Mg6Al2ScGaO12 in Pm; DFT-PBE (remark: doubtful: it includes the strain energy of another functional's geometry); ΔH_mix relative to Mg3AlGaO6 (R3m) and Mg3AlScO6 (R3m): 1.540 meV/atom